Calculated properties

Crystal & Space group & Method & Conduction-band effective mass [m_e] \\
\hline
Na$_{2}$Si$_{3}$O$_{7}$ & #15 & DFT (r2SCAN) & 0.46 \\
Co$_{5}$Te$_{4}$O$_{12}$Cl$_{2}$ & #15 & r²SCAN+U+rVV10 & 14.00 \\
NpMgSr$_{2}$O$_{6}$ & #14 & DFT (r2SCAN) & 30.00 \\
K$_{4}$PoSe & #123 & r²SCAN+rVV10 & 0.31 \\
C$_{4}$H$_{11}$AuBIN$_{2}$ & #2 & r²SCAN+rVV10 & 1.20 \\
RbLiPr2S4 & Cmcm & r²SCAN+rVV10 & 0.59 \\
Li$_{4}$GeSiO$_{6}$ & #5 & DFT (r2SCAN) & 0.68 \\
beta-ThCl$_{4}$ & - & r²SCAN+rVV10 & 17.00 \\